B2GP-PLYP-D3(BJ)//ωB97X-D3(BJ) run on gas-phase dissociative ionization e⁻ + La(OH)(OEt)2 → La(OEt)2⁺ + OH + 2 e⁻ (remark: not checked against measurements) finished: thermodynamic threshold energy at 0 K = 9.84 eV
DD-PBE0 on HSE06 geometries run on BN in F-43m, Cr on B's site, charge -1, spin 2, about Cs symmetry, nucleus: B with 4 N at 1.50 to 1.59 Å, 2.59 Å from the atom with the most spin finished: isotropic ¹¹B hyperfine coupling constant = 2.34 MHz, ¹¹B anisotropic hyperfine constant b (A∥ = a + 2b) = 1.25 MHz, N↑ − N↓ in the atom's Voronoi cell = 0.013 electrons
PBEsol on HSE06 geometries run on zircon (ZrSiO₄), complex of a substitutional N impurity at the O site and the O vacancy, charge 0, spin 1/2, about Cs symmetry, nucleus: Si with 4 O at 1.63 to 1.65 Å, 5.54 Å from the atom with the most spin (remark: this charge is never the stable one) finished: N↑ − N↓ in the atom's Voronoi cell = 0.003 electrons
LAK on r2SCAN geometries run on amorphous InGaZnO4, O atom (bonded to 1 In, 1 Ga and 2 Zn; 2.88 Å from the defect) at an O vacancy holding one H (charge -1; as H on metal; the missing O was bonded to 3 In and 1 Zn; nearest metals In at 2.1 Å, In at 2.1 Å, In at 2.4 Å, Zn at 2.4 Å and Zn at 3.0 Å) (remark: such values missed their lab check; a learned potential made the glass; it may ionize in a larger cell; metals trap two of the electrons, and in HSE06 such forms are almost never as stable as charge +1) finished: nuclear quadrupole coupling constant C_Q of ¹⁷O = 3.30 MHz